{"compound": "RP Ca₃Zr₂O₇", "system": "(001) film at +2% biaxial strain, space group Cmc21, the ideal Ruddlesden-Popper cell's axes a ≤ b", "method": "PBEsol", "remark": "the same calculation in PBEsol on the r2SCAN+rVV10 structure missed its lab check", "a-axis high-frequency permittivity ε∞": 4.40, "ε∞ (E ∥ b)": 4.40, "ε∞ (E ∥ c)": 4.26}
{"compound": "dissociation of adsorbed CH₃CH₂OH into adsorbed CH₃CH₂O and H on Ru(0001) with 1.3 preadsorbed ethylbenzene molecules per nm²", "system": "1.59 nm² cell, PhEt: ethylbenzene", "method": "harmonic transition-state theory on r2SCAN+rVV10//rev-vdW-DF2", "remark": "the same calculation in rev-vdW-DF2 missed its lab check on clean surfaces' barriers", "base-10 logarithm of the forward reaction rate constant in s⁻¹ at 200 °C": 7.6, "base-10 logarithm of the forward reaction rate constant in s⁻¹ at 300 °C": 8.5, "base-10 logarithm of the forward reaction rate constant in s⁻¹ at 400 °C": 9.2, "common logarithm of the rate constant of the back reaction in s⁻¹ per site, at 300 °C and unit coverages": 1.5}
{"compound": "gas-phase reaction Pb(OiPr)2 → Pb(OH)(OiPr) + propene", "method": "ωB97M-V//PBE0-D3(BJ)", "remark": "not checked against measurements", "reaction enthalpy at 298 K [kJ mol⁻¹]": 57.4, "ΔG_rxn at 298 K and 1 bar [kJ mol⁻¹]": 4, "ΔG_rxn at 500 K and 1 bar [kJ mol⁻¹]": -35, "ΔG_rxn at 700 K and 1 bar [kJ mol⁻¹]": -75}
{"compound": "two-atom system of uncharged Rh and I in free space", "system": "pair energy minus the sum of the isolated-atom energies, lowest state found", "method": "scalar-relativistic LDA", "remark": "not checked against measurements", "interatomic potential at 1.4 Å [eV]": 41.89, "interatomic potential at 1.5 Å [eV]": 25.11, "interatomic potential at 1.6 Å [eV]": 14.28, "interatomic potential at 1.8 Å [eV]": 2.746, "interatomic potential at 2 Å [eV]": -1.905, "interatomic potential at 2.2 Å [eV]": -3.542}
{"compound": "monoclinic zirconium dioxide", "system": "substitutional Ru impurity at the Zr site (RuZr), lowest-energy configuration for each charge state", "method": "DD-r2SCAN", "remark": "not checked against measurements", "relaxation volume ΔV_rel of the +1 charge state, Fermi energy at the valence band edge [Å³]": -2.8, "defect relaxation volume in charge state +1 at EF = E_CBM [Å³]": -2.5}
{"compound": "clean TiN(100)", "system": "reaction [CH3S]* + MoCl5 → Cl* + [CH3S]MoCl4* at a full inhibitor layer of methanethiol (bound by MeSH → CH3S* + ½ H2; 6.2 per nm²), less one molecule per cell,, 1.78 nm² periodic slab, gas held at 10 Pa", "method": "transition-state theory on optB88-vdW//r2SCAN+rVV10", "remark": "not checked against measurements; from a constrained structure, not a true saddle; in the adsorbed product the ligand only bridges to the surface; its electronic state is in doubt; the adsorbed precursor is ionized, so this holds only at about one per cell; the product can fall back, so it assumes a further step that takes 1 s; the top may be a constrained point on the way into the layer; with estimated vibrations", "base-10 logarithm of the per-site net rate in s⁻¹ at 250 °C, assuming no competing reactions": 3.8, "base-10 logarithm of the per-site net rate in s⁻¹ at 400 °C, assuming no competing reactions": -0.2, "base-10 logarithm of the per-site net rate in s⁻¹ at 550 °C, assuming no competing reactions": -2.8}
{"compound": "cubic SiC (3C, F-43m) with 3.12% of the carbon atoms replaced by bismuth (1.5×10²¹ cm⁻³)", "system": "regularly spaced neutral dopants, constrained to the pristine r2SCAN cell, no SO coupling", "method": "HSE06 on r2SCAN geometries", "remark": "not checked against measurements", "cell volume times rms matrix element of the dopant potential between conduction states separated by 1.44 Å⁻¹ and lying 0.00 eV from the band edge [eV Å³]": 180}
{"compound": "hexagonal Ti₃Al (trititanium aluminide)", "space_group": "No. 194", "system": "titanium atoms randomly occupying aluminum lattice sites, 6.2 defects per 100 lattice sites, i.e. 25% of the Al sublattice", "method": "LDA on PBEsol geometries", "g(EF), electronic density of states per atom at the Fermi level [states/(eV atom)]": 0.71}
{"compound": "elementary step RhCl(CO)₂* + * → RhCl(CO)* + CO* on Rh(211)", "method": "RPBE//rev-vdW-DF2", "remark": "this method puts whole depositions too far uphill", "ΔEr (each adsorbed species calculated separately) [eV]": -0.61}
{"compound": "diamond cubic Si", "space_group": "Fd-3m", "system": "C on Si's site next to a vacancy of Si, charge +1, C3v symmetry", "method": "PBEsol at r2SCAN's lattice", "mean bond length d_C–Si from the defect C to its 3 nearest Si atoms (64-atom host supercell, 1×1×1 k-mesh) [Å]": 1.906}
{"compound": "zincite (zinc(II) oxide)", "system": "substitutional Mg impurity at the Zn site (MgZn), defect charge q = 0, n_def = 1 × 10^20 cm^-3, orientation-averaged", "method": "r2SCAN + T-matrix and Boltzmann transport", "remark": "this method missed its lab check", "phonon thermal conductivity at 300 K with the defect's mass mismatch but unchanged force constants [W/(m K)]": 44.0, "lattice thermal conductivity κL at 300 K including only the force-constant perturbation of the defect [W/(m K)]": 47.0}
{"compound": "AlH(CH₃)₂F on the Al-terminated (110) surface of Al₃Ti", "method": "rev-vdW-DF2", "remark": "this method missed its lab check", "formation energy ΔEf with respect to solid aluminum and gaseous CH₄, HF and H₂ [eV]": -1.53}
{"compound": "O interstitial at the asymmetric Σ75 (3 -4 0)/(2 -11 10) grain boundary in bcc Mo (52.2°)", "system": "position 1 in the MLIP stability order of 142 sites (most stable = 1), coverage of 0.67 solute atoms per nm²", "method": "r2SCAN", "remark": "not checked against measurements", "binding energy relative to the solute's most stable bulk Mo site, negative when bound [eV]": -2.89}
{"compound": "gas-phase reaction Ti(NEtMe)4 → Ti(NHMe)(NEtMe)3 + C2H4", "method": "transition-state theory on ωB97M-V//PBE0-D3(BJ)", "remark": "not checked against measurements", "decadic logarithm of k∞ in s⁻¹ at a temperature of 200 °C": -17.4, "decadic logarithm of k∞ in s⁻¹ at a temperature of 300 °C": -12.1, "decadic logarithm of k∞ in s⁻¹ at a temperature of 400 °C": -8.3}
{"compound": "sigma-5 (310)[001] symmetric tilt grain boundary in fcc Ag with Ni impurity", "system": "solute in its most stable interstitial site, area per solute 1.07 nm²", "method": "r2SCAN", "remark": "this method missed its lab check", "energy of the segregated solute minus that of the solute on a substitutional site in bulk Ag [eV]": -0.31}
{"compound": "pristine (110) facet of W", "system": "ordered monolayer of the phosphonic acid C12H11O3P (R-PO(OH)2 → RPO3H* + ½ H2, R = biphenyl-4-yl), 4.04 molecules/nm², 2 per cell", "method": "rev-vdW-DF2", "remark": "not checked against measurements", "monolayer formation energy per molecule from the uncoated substrate and the vapor (negative values favorable) [eV]": -3.36, "ΔE_rxn per unit area (vs uncoated surface + gas, negative if exothermic) [eV/nm²]": -13.6, "work function of the bare surface [eV]": 5.07}
{"compound": "gaseous TaCl4(NCMe)", "system": "name: (acetonitrile)tetrachlorotantalum", "method": "ωB97M-V//ωB97X-D3(BJ)", "remark": "not checked against measurements", "adiabatic ionization energy (AIE) [eV]": 6.56}
{"compound": "La,Ga-codoped polar orthorhombic (Pca2_1) Hf₀.₅Zr₀.₅O₂ with La on 3.12% and Ga on 3.12% of the cation sites and compensating vacancies on 1.56% of the O sites", "system": "cell and ions relaxed to zero stress, single Hf₁₅Zr₁₅LaGaO₆₃ SQS cell", "method": "PBEsol", "remark": "not checked against measurements", "theoretical bandgap (counting any defect levels) [eV]": 3.52}
{"compound": "MnP-type NiSi", "space_group": "Pnma", "system": "(101) top surface, current in that plane and perpendicular to [010], single crystal with fully diffuse surfaces", "method": "r2SCAN + a Boltzmann size-effect model", "remark": "not checked against measurements; its bulk resistivity comes from a calculation that missed its lab check", "thin-film resistivity at 295 K and 5 nm thickness [uOhm cm]": 23.9, "thin-film resistivity at 295 K and 10 nm thickness [uOhm cm]": 17.0, "thin-film resistivity at 295 K and 20 nm thickness [uOhm cm]": 13.1}
{"compound": "an O vacancy with added 2 F near the interface of amorphous Al2O3 on amorphous SiO2", "system": "1.2 Å into the amorphous Al2O3 from interface 1", "method": "r2SCAN", "remark": "one site in one model; includes a wider rearrangement of the stack; not checked against measurements", "binding energy, positive = bound, referenced to 2 separate F interstitial atoms 5.1 Å into the amorphous Al₂O₃, at EF = EC(a-Al₂O₃) [eV]": -0.12}
{"compound": "amorphous InGaZnO4 (cooled at 270 K/ps)", "system": "Ga atom (neighbours O at 1.86, 1.86, 1.87, 2.16 and 2.18 Å; nearest metal In at 3.02 Å), defect-free, quenched sample 5", "method": "HSE06 ΔSCF on r2SCAN geometries", "remark": "not checked against measurements; a learned potential made the glass", "Ga 2p chemical shift in binding energy, referenced to the average of all Ga sites in the defect-free film [eV]": 0.32}
{"compound": "gas-phase electron–AsO₂I collision process yielding the AsO₂⁺ fragment ion, a neutral I atom and 2 free electrons", "method": "CCSD(T)//ωB97X-D3(BJ)", "remark": "not checked against measurements", "thermochemical onset at 0 K [eV]": 12.22}
{"compound": "Mo substituting for Si at the (112)[1-10] symmetric tilt grain boundary in C11b MoSi2", "system": "1.22 solute atoms per nm²", "method": "r2SCAN", "remark": "not checked against measurements", "segregation energy relative to the equivalent site in bulk MoSi₂ (negative if bound), most stable site [eV]": -2.73}
{"compound": "amorphous indium gallium zinc oxide with an atomic ratio of In:Ga:Zn = 2:3:1", "system": "O atom (bonded to 2 In, 1 Ga and 1 Zn; 3.00 Å from the defect) at an O vacancy holding two H (charge 0; as two H on metals; the missing O was bonded to 1 In and 2 Ga; nearest metals Ga at 1.8 Å, In at 2.1 Å, Ga at 2.5 Å, Zn at 3.3 Å and Ga at 3.4 Å)", "method": "r2SCAN", "remark": "such values missed their lab check; a learned potential made the glass", "C_Q(¹⁷O) [MHz]": -3.01, "EFG asymmetry parameter η": 0.26}